Calculated properties

| compound | symmetry | system | method | remark | result | experiment |
|---|---|---|---|---|---|---|
| YSc2AlN4 | #8 | - | DFT (PBE) | doubtful: the gap is so narrow that the bands may be inverted | orientationally averaged effective hole mass (harmonic average) 0.423 mₑ | - |
| Al4PAs2Sb | Pm | +2.4% uniaxial strain along [001] | PBE+D3(BJ) | doubtful | orientationally averaged effective hole mass (harmonic average) 0.382 mₑ | - |
| Hf3ZrSe8 | - | two-dimensional (2D) nanosheet, +6% uniaxial strain along a shortest lattice vector | DFT (PBE) | - | orientationally averaged effective hole mass (harmonic average) 0.177 mₑ; strain energy per atom 26.51 meV per atom; uniaxial stress (tension positive) 3.310 N/m | - |
| Ga4TeSeS2 | #156 | -0.8% biaxial strain in the (0001) plane | vdW-DF2 | doubtful: the gap is so narrow that the bands may be inverted | orientationally averaged effective hole mass (harmonic average) 0.248 mₑ | - |
| In2Ga2SeTe3 | #42 | -1.5% biaxial strain in the (100) plane | DFT (r2SCAN) | doubtful: the gap is so narrow that the bands may be inverted | orientationally averaged effective hole mass (harmonic average) 0.302 mₑ | - |
| AlCu2GaO4 | #164 | - | DFT (PBEsol) | doubtful | orientationally averaged effective hole mass (harmonic average) 3.927 mₑ | - |
| Ba2ZrTiO6 | P4/mmm | +0.75% shear strain between [001] and [100] | DFT (PBEsol) | doubtful | orientationally averaged effective hole mass (harmonic average) 1.262 mₑ | - |
| W3MoSe4Te4 | #8 | - | rSCAN | - | orientationally averaged effective hole mass (harmonic average) 1.146 mₑ | - |
| BiSbTe3 | - | two-dimensional (2D) nanosheet | DFT (PBE) | doubtful | orientationally averaged effective hole mass (harmonic average) 0.498 mₑ | - |
| SrSc2Si2 | #99 | - | DFT (PBE) | - | orientationally averaged effective hole mass (harmonic average) 0.836 mₑ | - |
| molybdenum disulfide | - | two-dimensional (2D) nanosheet | GFN1-xTB (tight binding) | - | orientationally averaged effective hole mass (harmonic average) 1.138 mₑ | - |
| ZrSi5N8 | #166 | - | GFN1-xTB (tight binding) | - | orientationally averaged effective hole mass (harmonic average) 0.986 mₑ; shear modulus (VRH average) 148.4 GPa; polycrystalline Young's modulus (Hill) 365.6 GPa; stiffness matrix element C11 426.5 GPa; stiffness matrix element C12 98.67 GPa | - |
| W2Mo2Se3Te5 | P3m1 | -2% uniaxial strain along [0001] | optB88-vdW | doubtful | orientationally averaged effective hole mass (harmonic average) 1.470 mₑ | - |
| Pb6Cd2S3Se5 | #6 | - | DFT (PBEsol) | - | orientationally averaged effective hole mass (harmonic average) 0.254 mₑ | - |
| titanium dioxide-II | - | -3% uniaxial strain along [010] | DFT (PBE) | - | orientationally averaged effective hole mass (harmonic average) 1.786 mₑ; strain energy per atom 6.359 meV per atom; longitudinal stress in uniaxial tension (+) or compression (−) -6.325 GPa | unstrained TiO2 (anatase, I41/amd): hole mass 0.8 m_e (298 K) |
| Sc4InB2N7 | #8 | - | DFT (PBE) | - | orientationally averaged effective hole mass (harmonic average) 0.612 mₑ | - |